At the r²SCAN level, the 24 Ga atoms in InGaZnO4 quenched into the amorphous state at 270 K ps⁻¹ (undefected host, quenched structure no. 1) (remark: not checked against measurements; a learned potential made the glass) shows a mean initial-state Ga 1s BE shift of the 18 atoms with 4 O nearest neighbors (vs. the overall Ga mean) of 0.00 eV and a mean initial-state Ga 1s BE shift of the 5 atoms with 5 O nearest neighbors (vs. the overall Ga mean) of -0.12 eV. At the r²SCAN+rVV10 level, OH/α-cristobalite SiO2(101) with 4.9 Si–CH3 nm⁻² (molecularly adsorbed at 0.61 per nm²) (remark: at best metastable, as a reacted form is lower in r2SCAN+rVV10) shows an energy cost of deforming the surface to its adsorbed geometry of 0.03 eV, an adsorbate strain energy (distortion/interaction analysis) of 0.01 eV, an interaction energy (E_int) of the distorted fragments, adsorbate and surface of -0.42 eV, a nonlocal dispersion component of E_ads of -0.11 eV, a zero-point vibrational energy difference upon adsorption of 0.05 eV and a top harmonic vibrational wavenumber of the adsorbate of 3624 cm⁻¹.